DFT results

Q: What does r2SCAN meta-GGA give for the (210) surface of In4AsP3 (space group P-43m)?
A: The surface energy is 0.90 J m-2.

Task: estimate the r2SCAN meta-GGA result for the (10-13) surface of Y2ZrN3 (space group P-3m1).
Answer: surface energy 1.62 J m-2